Calculated properties

r2SCAN meta-GGA predicts that the Al2MoTi3 (10-10) surface [P-3m1] (film thickness 11.6 Å) has a work function of 4.0 eV.
BEEF-vdW predicts that VNb2Si2 [P4/mbm] has an electronic DOS in a window of about ±0.2 eV centered on the Fermi energy of 0.762 states/eV per atom.
DFT (PBEsol) predicts that Ag8Au3 [C2/m] has a V/N of 17 Å3/atom.
HISS predicts that the Ni5Pd2Pt2 (0 0 1) surface [C2/m] (film thickness 11.0 Å) (remark: doubtful: it includes the strain energy of another functional's geometry) has a surface energy σ of 1.4 J m⁻².
PET-OMat-S (machine-learned potential) predicts that Mg8LaSb6 [R-3] (remark: without LO-TO splitting) has a highest-frequency Γ mode without LO–TO splitting of 248 cm⁻¹.
HSE06 hybrid DFT gives the AlPt2Mg (1 0 0) surface [I4/mmm] (film thickness 6.1 Å) a calculated electronic band gap of 0.0 eV.
r2SCAN meta-GGA predicts that a neutral As-site vacancy in Sc3AsTe3 [P21/m] (28-atom supercell) has an average outward breathing displacement of the defect's nearest neighbours of 0.092 angstrom and a largest displacement of a host atom of 0.163 angstrom.
PET-OMAD-S (machine-learned potential) gives Hg at the Cu position (next to 4 As and 6 Cu) in Cu4CaAs2 [R-3m] (substituted fraction x = 1/16) a ΔE_sub of 1.0 eV.